According to HSE06, a (001)-oriented surface of ordered Ge$_{0.4}$Si$_{0.6}$ (space group C2/c, no. 15) (12.4 Å film, hydrogen-capped) has a calculated band gap E$_g$ of 1.7 eV. At the HISS+SOC level, an ultrathin sheet of TlGeF$_2$Br (space group P2$_1$/m, no. 11) (1 layer) (remark: doubtful: the cell may not be fully relaxed) shows a calculated band gap E$_g$ of 4.0 eV. According to HSE06, marcasite-type ruthenium dinitride has a volume per atom of 9 A^3/atom. At the PBEsol level, Ge substituting for Sb in SrRu4Sb12 (space group Im-3) (1 in 24) shows a ΔE$_{sub}$ of 0.7 eV.